First-principles data

HSE06 run on cubic perovskite TlMnCl3 finished: theoretical energy band gap = 4.9 eV
r2SCAN run on PdPt3Ga [Cmcm, orthorhombic] finished: imaginary part of the interband dielectric function at 0.5 eV = 98, imaginary part of the interband dielectric function at 0.75 eV = 75, imaginary part of the interband dielectric function at 1 eV = 62, imaginary part of the interband dielectric function at 1.25 eV = 43, imaginary part of the interband dielectric function at 1.5 eV = 34, imaginary part of the interband dielectric function at 2 eV = 23